Bi-doped ZnO (P63mc, 2.78% of Zn sites substituted, 1.2×10²¹ cm⁻³), neutral dopants in a periodic supercell, undoped r2SCAN lattice parameters, without SOC / r2SCAN (remark: not checked against measurements) / dopant scattering potential for electrons (rms matrix element times cell volume, between states 0.60 Å⁻¹ apart and 1.05 eV from the band edge) 150 eV Å³
InGaZnO4 in the R3m structure with 11.1% Sc occupancy of the Zn positions (dopant density 1.4×10²¹ cm⁻³), Ga and Zn on separate crystal planes, periodically arranged neutral dopants, cell fixed to the undoped r2SCAN one, spin-orbit interaction omitted / r2SCAN (remark: not checked against measurements) / dopant scattering potential for electrons (rms matrix element times cell volume, between states 0.73 Å⁻¹ apart and 1.51 eV from the band edge) 16 eV Å³
2H-CdS (P6₃mc) doped with I at 6.25% of the S sites (1.2×10²¹ I per cm³), neutral dopant repeated periodically, cell clamped at the dopant-free r2SCAN+rVV10 lattice, SO coupling ignored / LAK on r2SCAN geometries (remark: not checked against measurements) / dopant scattering potential for electrons (rms matrix element times cell volume, between states 0.47 Å⁻¹ apart and 0.85 eV from the band edge) 53 eV Å³
BAs (F-43m) with Se on 1.56% of the As sites (5.7×10²⁰ cm⁻³), periodic array of neutral dopants, at the undoped r2SCAN lattice, no spin-orbit coupling / HSE06 on r2SCAN geometries (remark: not checked against measurements) / dopant scattering potential for electrons (rms matrix element times cell volume, between states 0.66 Å⁻¹ apart and 0.01 eV from the band edge) 2 eV Å³